Calculated properties

At the HISS+SOC level, ZrV2C in Cmcm, orthorhombic (on the lattice of NbV2C) shows a mean density of states in a window of roughly ±0.2 eV centred on E_F of 0.483 states/eV per atom.
According to r²SCAN+rVV10, HfTi2Ru in P4/mmm, tetragonal has a formation enthalpy of -0.37 eV atom⁻¹.
According to MACE-MPA-0+D3(BJ) (machine-learned potential), Mg2AsPSe6 in R3 has a formation enthalpy of -0.58 eV atom⁻¹.
At the BEEF-vdW level, ordered Cu2CdSi0.5Ge0.5S4 in Pm, monoclinic (remark: doubtful: it includes the strain energy of another functional's geometry) shows a formation enthalpy of -0.50 eV atom⁻¹.
At the DFT-r2SCAN level, Cs2KZrOCl5 in I4mm, tetragonal shows a formation enthalpy of -2.41 eV atom⁻¹.
At the DFT-PBEsol level, HfO2 in Pca21 (-1% uniaxial strain along [010]) shows a lowest zone-center optical phonon frequency (negative if imaginary) of 124.8 cm^-1, a κ_l,avg (300 K) of 12.13 W m-1 K-1 and an average lattice thermal conductivity of the isotopically pure crystal at room temperature of 12.17 W m-1 K-1. When unstrained HfO2 (phase not stated) is measured, the thermal conductivity is 1.1 W/(m K) (298 K).
According to DFT-HSE06, La2AgAu in R-3m, rhombohedral has a lowest zone-center optical phonon frequency (negative if imaginary) of 33.74 cm^-1.
According to DFT (LDA), AgNO3 in R-3c, rhombohedral (remark: doubtful: it includes the strain energy of another functional's geometry) has a formation enthalpy of -0.49 eV atom⁻¹. In the lab, AgNO3 (Pbca) shows a formation enthalpy of -124.4 kJ/mol (298 K).
According to r²SCAN+SOC, Sr4SnS5 in I4/mmm (remark: doubtful: it includes the strain energy of another functional's geometry) has a formation enthalpy of -2.06 eV atom⁻¹.
According to mBEEF, V2Mn in I4/mmm, tetragonal has a mean density of states in a window of roughly ±0.2 eV centred on E_F of 0.480 states/eV per atom and a mean Fermi velocity ⟨v_F⟩ of 5.047 10⁵ m/s.
According to DFT-HSE06, orthorhombic SrCuO2 (+3.6% shear strain between [010] and [001]) has a mean density of states in a window of roughly ±0.2 eV centred on E_F of 0.129 states/eV per atom, an energy relative to the unstrained structure of 4.575 meV/atom and a τ_shear of 2.842 GPa.
According to rev-vdW-DF2, PbO in Pnma, orthorhombic (at 3 GPa) (remark: doubtful; without LO-TO splitting) has a highest-frequency Γ mode without LO–TO splitting of 513 cm^-1.
At the DFT-HSE06 level, SnGe5 in P3m1, trigonal (remark: doubtful: it includes the strain energy of another functional's geometry) shows a formation enthalpy of 0.05 eV atom⁻¹.
At the DFT-r2SCAN level, ordered Zr1.5Ti0.5FeAl3 in R3m, rhombohedral (remark: doubtful) shows a formation enthalpy of -0.47 eV atom⁻¹.
At the DFT (LDA) level, Sc2N in P63mc (+2.4% biaxial strain in the (11-20) plane) shows a theoretical E_gap of 0.00 eV.
According to DFT-HSE06, CsScCdBr6 in P312, trigonal has a lowest zone-center optical phonon frequency (negative if imaginary) of 32.78 cm^-1.